Computed values

When Ga2Au4CuSr in R-3m, rhombohedral is calculated with r²SCAN, the principal component of the electric field gradient at the strontium site is -0.58 ×10²¹ V/m², the ηQ(Sr) is 0.00, the absolute value of eQV_zz/h at the strontium nucleus is 4.28 MHz, the Sr NQR frequency ν_NQR (highest line) is 0.713 MHz, the principal component of the electric field gradient at the copper site is 0.92 ×10²¹ V/m² and the ηQ(Cu) is 0.00. When HgCsF4 in C2/c, monoclinic is calculated with r²SCAN, the average volume per atom is 20.3 Å3/atom. We ran r²SCAN on Ag2KPS4 in I-42m, tetragonal and found that its potassium 3p occupation number per atom is 6.0, its occupied K 3p band center relative to the valence band maximum is -13.74 eV, its silver 4d occupation number per atom is 9.9, its occupied Ag 4d band center relative to the valence band maximum is -3.60 eV, its phosphorus 3p occupation number per atom is 2.8 and its sulfur 3p occupation number per atom is 4.8. When Rh3TaLa2Ge4 in P-4m2, tetragonal is calculated with r²SCAN, the hyperbolic window width is 0.00 eV and the average interband contribution to Im(ε) in the 800–2500 nm range is 30. When CoY2P in P2_1/m, monoclinic is calculated with r²SCAN, the formation energy from the elements is -0.85 eV atom⁻¹. When MgCeTlCl6 in P-31c, trigonal is calculated with r²SCAN+U shifted to the HSE06 gap, the static index of refraction (electronic only) is 1.64, the high-frequency dielectric constant is 2.69, the 589 nm refractive index is 1.66, the long-wavelength birefringence is 0.015, the birefringence at 589 nm is 0.016 and the νd is 53. When CsH3PO3F in P2_1/c, monoclinic is calculated with r²SCAN+rVV10, the cesium 5p occupation number per atom is 6.0, the occupied Cs 5p band center relative to the valence band maximum is -5.05 eV, the hydrogen 1s occupation number per atom is 0.6, the occupied H 1s band center relative to the valence band maximum is -4.74 eV, the phosphorus 3p occupation number per atom is 1.5 and the occupied P 3p band center relative to the valence band maximum is -4.86 eV. We ran r²SCAN+rVV10 on C8H12BrN3O3S in P21 and found that its second-order elastic constant C11 is 19.4 GPa, its second-order elastic constant C12 is 16.1 GPa, its second-order elastic constant C13 is 14.3 GPa, its second-order elastic constant C22 is 33.5 GPa, its second-order elastic constant C23 is 13.2 GPa and its second-order elastic constant C33 is 26.0 GPa.